First-principles data

| compound | symmetry | system | functional | remark | ΔE<sub>sub</sub> [eV] |
|---|---|---|---|---|---|
| WNbSe<sub>4</sub> | P-6m2 | bismuth substitutional on tungsten, 1 in every 4 substituted | PBE+D3(BJ) | - | 3.9 |
| AuSrSi<sub>3</sub> | I4mm | cadmium substitutional on gold, +0.75% biaxial strain in the (001) plane (indexed on the ordered cell), 1 in 9 | WC | doubtful: it includes the strain energy of another functional's geometry | 1.3 |
| Sb4STe5 | P1 | Cl substituting for Te (site 3 of 5), 1 in 15 | r2SCAN+D4 | doubtful: it includes the strain energy of another functional's geometry | -0.3 |
| Sn<sub>2</sub>S<sub>3</sub>Se | P2/m | chlorine substitutional on selenium, 1 in every 4 substituted | PBE+D3(BJ) | - | -0.6 |
| Pt<sub>2</sub>GeSi | Pmc2<sub>1</sub> | gallium substitutional on germanium, 1 in every 8 substituted | SevenNet-l3i5 (machine-learned potential) | - | -0.4 |
| Li2NbBiO6 | R3 | Zr substituting for Bi, 1 in 4 | r2SCAN | doubtful: it includes the strain energy of another functional's geometry | -6.7 |
| alpha-SnO | - | phosphorus substitutional on oxygen, 1 in every 16 substituted | r2SCAN+D3(BJ) | - | 5.2 |
| HfGeO4 | I41/a | N substituting for O, 1 in 16 | SevenNet-l3i5 (machine-learned potential) | - | 4.8 |
| Ag<sub>2</sub>Mg<sub>3</sub>Te<sub>4</sub> | P-43m | bismuth substitutional on tellurium, 1 in every 16 substituted | PET-OMAD-S (machine-learned potential) | - | 2.0 |
| Hf<sub>2</sub>CN | R-3m | zirconium substitutional on hafnium, 1 in every 14 substituted | AM05 | doubtful: it includes the strain energy of another functional's geometry | 0.2 |
| t-ZrO<sub>2</sub> | - | indium substitutional on zirconium, 1 in every 8 substituted | PBE | - | 7.8 |
| SiGe<sub>2</sub>N<sub>4</sub> | I-42d | antimony substitutional on germanium, 1 in every 8 substituted | SevenNet-l3i5+D3(BJ) (machine-learned potential) | - | 2.5 |
| Sc<sub>3</sub>ThAs<sub>4</sub> | Pm-3m | tantalum substitutional on thorium, 1 in every 4 substituted | PET-OMat-S (machine-learned potential) | - | 1.5 |
| Zn<sub>3</sub>Hg<sub>2</sub>S<sub>5</sub> | Cm | arsenic substitutional on sulfur (site 2 of 5), 1 in every 15 substituted | PET-OMAD-S+D3(BJ) (machine-learned potential) | - | 2.6 |
| SnTiTe<sub>4</sub> | P3m1 | indium substitutional on tin, 1 in every 4 substituted | SevenNet-l3i5 (machine-learned potential) | doubtful: it includes the strain energy of another functional's geometry | -0.2 |
| GaAl<sub>3</sub>Be<sub>2</sub>O<sub>8</sub> | Pm | germanium substitutional on aluminum (site 2 of 3), 1 in every 9 substituted | RPBE | doubtful: it includes the strain energy of another functional's geometry | 5.6 |
| Ga<sub>3</sub>AsSb<sub>2</sub> | P3m1 | magnesium substitutional on gallium (next to 1 As and 3 Sb), 1 in every 12 substituted | revPBE | doubtful: it includes the strain energy of another functional's geometry | 0.4 |
| AlAg | P2/m | zinc substitutional on silver (next to 10 Ag and 2 Al), 1 in every 16 substituted | PBEsol | doubtful: it includes the strain energy of another functional's geometry | 0.0 |
| HfTa4NbC6 | P2/m | O substituting for C (site 1 of 4), 1 in 12 | PBEsol | - | -2.3 |
| NbMoS2Se2 | P3m1 | W substituting for Mo, 1 in 4 | SCAN | doubtful: it includes the strain energy of another functional's geometry | 0.4 |
| Al<sub>4</sub>P<sub>3</sub>As | R3m | antimony substitutional on arsenic, 1 in every 4 substituted | PBE+D3(BJ) | - | 1.2 |
| Cu<sub>2</sub>O | Pn-3m | nitrogen substitutional on oxygen, 1 in every 8 substituted | LDA | - | 2.5 |
| H<sub>4</sub>PF | P6<sub>3</sub>mc | selenium substitutional on fluorine, 1 in every 6 substituted | PBEsol | - | 4.9 |
| InGaP<sub>2</sub> | C2/m | arsenic substitutional on phosphorus, 1 in every 18 substituted | PBE | - | 0.0 |
| AlGa<sub>3</sub>O<sub>6</sub> | R3 | silicon substitutional on gallium (site 2 of 3), 1 in every 12 substituted | SevenNet-0 (machine-learned potential) | - | -1.3 |
| Sb<sub>4</sub>Se<sub>3</sub>Te<sub>3</sub> | P-1 | phosphorus substitutional on selenium (6-fold site), 1 in every 9 substituted | PET-OMat-S+D3(BJ) (machine-learned potential) | - | 1.1 |
| Rh<sub>2</sub>O<sub>3</sub> | R-3c | platinum substitutional on rhodium, 1 in every 16 substituted | vdW-DF-cx | doubtful: it includes the strain energy of another functional's geometry | 1.9 |
| Li<sub>3</sub>Cl<sub>2</sub>Br | P3m1 | selenium substitutional on bromine (site 2 of 2), 1 in every 8 substituted | LDA | doubtful: it includes the strain energy of another functional's geometry | 3.3 |
| Mg2CdZn3O6 | Cm | Li substituting for Mg (site 2 of 2), 1 in 6 | PET-MAD-S 1.6 (machine-learned potential) | - | 3.1 |
| hcp Au | - | substitutional cadmium, 1 in every 36 substituted | PET-OMat-S (machine-learned potential) | - | -0.7 |
| Mo<sub>3</sub>WTa<sub>3</sub> | R3m | titanium substitutional on tantalum (site 3 of 3), (0001)-oriented, in-plane biaxial strain of -2.25%, 1 of 12 sites doped | PBEsol | - | 0.0 |
| Al<sub>4</sub>W | P1 | silicon substitutional on aluminum (site 7 of 7), 1 in every 24 substituted | PET-OMAD-S (machine-learned potential) | - | -0.1 |